First-principles data

TiWO5 in Pmc2_1, point defect Hf_Ti, 1-in-4 replacement | HSEsol | theoretical widest gap near the Fermi level 3.589 eV | theoretical gap between filled and empty levels 3.589 eV
gamma-Ge3N4, neutral point defect V_Ge (4-fold site), 28-atom supercell | DFT-LDA | theoretical widest gap near the Fermi level 1.515 eV | theoretical gap between filled and empty levels 0.226 eV
MgCoGeO4 in Imma | BLYP (remark: doubtful) | theoretical widest gap near the Fermi level 0.673 eV
GaAlPAs in Pmm2, point defect In_Ga, 1-in-8 replacement | HSE06@PBE | theoretical widest gap near the Fermi level 1.876 eV | theoretical gap between filled and empty levels 1.876 eV
CdHgSSe in P3m1 | HSEsol | theoretical widest gap near the Fermi level 0.769 eV | theoretical gap between filled and empty levels 0.769 eV
SnSi3O8 in Cmmm, neutral O vacancy (next to 1 O, 2 Si and 1 Sn), 24-atom cell | HSE06@PBE | theoretical widest gap near the Fermi level 4.106 eV | theoretical gap between filled and empty levels 4.106 eV
Al2NP in P3m1, neutral point defect Al_i, 36-atom supercell | GGA-PBE | theoretical widest gap near the Fermi level 0.343 eV | theoretical gap between filled and empty levels 0.000 eV
Ge3SiO8 in Pmmm, Sb substituting for Ge (site 3 of 3), 1 in 12 | vdW-DF2 | theoretical widest gap near the Fermi level 1.534 eV | theoretical gap between filled and empty levels 0.000 eV